Within PET-OMat-S (machine-learned potential), orthorhombic PtIrNiCr in Pmmm, No. 47 is found to have a Voigt–Reuss–Hill shear modulus of 120.5 GPa, a polycrystalline Young's modulus (Hill) of 305.8 GPa, a ν (Hill average) of 0.269, a longitudinal acoustic velocity (polycrystalline average) of 4.969 km/s, an aggregate shear-wave velocity V_S of 2.794 km/s and a θ_D from elastic constants of 389.8 K.